First-principles data

[r²SCAN + Boltzmann transport with a constant mean free path] TaV2 Laves phase [Fd-3m], at the r2SCAN equilibrium geometry (remark: not checked against measurements): transverse Lorentz-force magnetoresistance Δρ/ρ (mean over three axes, B × MFP = 100 T nm) = 2.9 %, transverse Lorentz-force magnetoresistance Δρ/ρ (mean over three axes, B × MFP = 1000 T nm) = 60 %, orbital contribution to the longitudinal magnetoresistance at Bλ = 100 T nm, averaged over x, y and z = 1.4 %, orbital contribution to the longitudinal magnetoresistance at Bλ = 1000 T nm, averaged over x, y and z = 20 %
[a mean-field microkinetic model on optB88-vdW//rev-vdW-DF2 (worse than guessing on published processes)] RuH2(PF3)4/N2O thermal ALD process for Ru on Ru(0001), doses: 10 Pa for 2 s then 100 Pa for 10 s, with 5 s purges (remark: this model missed its lab check; no growth of Ru, with solid RuO2 favoured; that may be false, as this functional puts deposition too far uphill): net Ru GPC at 400 °C = 0.00 atoms/nm²
[ωB97M-V/C-PCM//B3LYP-D4] Si(NH2)3-NHSi(NH2)3 + HF reaction in water (Si–N bond breaking, silicon nitride cluster model), 3 additional explicit H₂O, etchant at 1 mol L⁻¹, associative reaction path (remark: this method missed its lab check; in ωB97M-V/SMD it lies below a neighboring minimum, so is no barrier from that side): TS2 free energy referenced to the free reactants (H-transfer step, T = 25 °C) = 9.1 kJ mol⁻¹
[optB88-vdW] C [P63/mmc], graphitic structure, in shear on (0001) along [2-1-10], other stresses relaxed (remark: so low a stress is rough, and there may be a later peak): shear stress based on instantaneous area at a shear strain γ of 14% = 0.15 GPa, shear stress based on instantaneous area at a shear strain γ of 17.5% = 0.04 GPa
[r²SCAN+rVV10] a-SiBCN (8 at.% H, Si28B24N54C8H10 supercell), reaction B-N + HF → B-F + H-N of one molecule with one B-N bond, at a typical 1.43 Å bond making B–N–B angles of 111° and 123°, target B bonded to 3 N, leaving N to 3 B (remark: this method missed its lab check on reaction energies; the glass is a bond-switching model; this glass's gap and easiest reactions may be those of defects; the attacked bond doesn't fully break): ΔGr (T = 25 °C, pi = 1 bar for every gas) = 0.40 eV, ΔGr (T = 400 °C, pi = 1 bar for every gas) = 1.00 eV, ΔGr (T = 900 °C, pi = 1 bar for every gas) = 1.79 eV
[r²SCAN+rVV10 with HSE06 band edges] orthorhombic Sb2Se3 [Pnma], H on Se's site, on the 4c site with 3 Sb neighbours at a mean 2.87 Å (remark: a further charge may be stable; this method missed its lab check): most positive stable charge = 1 e, minimum stable charge q_min = -1 e
[PBE0-D3(BJ)//ωB97X-D3(BJ)] the gas-phase dissociative ionization e⁻ + GaHI2 → GaHI + I⁺ + 2 e⁻ (remark: not checked against measurements): thermodynamic energy threshold E_thr at 0 K = 13.39 eV
[DLPNO-CCSD(T)/CBS//B3LYP-D4 plus ωB97M-V/SMD solvation] the aqueous cleavage of the Si-O bond of Si(OH)3-OSiH3 (a cluster model of SiO2) by water, 1 further explicit water, in pure water, associative path (remark: this method missed its lab check): Gibbs free energy barrier at 25 °C (largest rise from the reactants or any preceding minimum) = 121.7 kJ mol⁻¹, log10 k (Eyring, per bond, k in s⁻¹, 25 °C, pure water) = -8.5